## TlAg2Zn2(AsO4)3 [No. 15], neutral vacant Zn site, Zn-rich conditions
r²SCAN results
formation enthalpy: 4.80 eV

## MgBe10C4N2 [No. 166], neutral vacant N site, N-rich conditions
r²SCAN results
formation enthalpy: 6.02 eV